Computed values

| formula | symmetry | case | functional | remark | result | observed |
|---|---|---|---|---|---|---|
| orthorhombic Cu$_{3}$InO$_{2}$ | Pmma, #51 | at 16 GPa | r2SCAN | - | crystal density 7.803 g/cc; avg. NN distance r$_{NN}$ 1.929 angstrom; minimum distance from In to its nearest neighbors 2.243 angstrom; first-shell In bond distance (max.) 2.243 angstrom; ΔV/V -22.79 % | - |
| tetragonal IrLaSi$_{3}$ | I4mm, #107 | -0.75% biaxial strain in the (110) plane | MACE-MPA-0 (machine-learned potential) | without LO-TO splitting | highest-frequency Γ mode without LO–TO splitting 373 cm⁻¹ | - |
| tetragonal NiLi$_{2}$H$_{4}$ | I4/mmm, #139 | - | LDA | - | theoretical smallest direct gap 0.818 eV | - |
| rhombohedral Cd$_{2}$SeTe | R3m, #160 | +2.4% biaxial strain in the (0001) plane | PET-OMat-S+D3(BJ) (machine-learned potential) | - | volume 32.5 Å^3/atom | - |
| Bi$_{2}$S$_{3}$ | - | free-standing 2D crystal | HSE06@PBE | - | IP 6.86 eV | - |
| Ga$_{6}$Te$_{3}$Se$_{2}$S | - | free-standing 2D crystal, +2% biaxial strain in its plane | LDA | - | theoretical band-gap energy 1.20 eV | - |
| tetragonal TeMoO$_{6}$ | P4/mbm, #127 | at 5 GPa | HSE06@PBE | - | theoretical band-gap energy 2.25 eV | - |
| tetragonal VNa$_{3}$O$_{4}$ | I-42m, #121 | - | PBE | - | formation energy -2.15 eV/atom | VNa3O4 (phase not stated): formation enthalpy -1756 kJ/mol (hexagonal) |
| monoclinic H$_{2}$CdGeO$_{4}$ | Pm, #6 | -3% biaxial strain in the (001) plane | r2SCAN | - | average electron effective mass 0.28 mₑ | - |
| tetragonal MnSrSbF | P4/nmm, #129 | - | TPSS | - | theoretical band-gap energy 0.39 eV | - |
| hexagonal TlLa$_{2}$ | P6$_{3}$/mmc, #194 | - | PET-OMAD-S (machine-learned potential) | - | formation energy -0.37 eV/atom | - |
| rhombohedral SnPbS$_{2}$ | R-3m, #166 | - | PBEsol | - | lattice constant a 4.113 angstrom; c 20.17 angstrom; crystal density 6.576 g/cc; avg. NN distance r$_{NN}$ 2.892 angstrom | SnPbS2 (teallite, Pnma): density 6.48 g/cm³ (from X-ray cell) |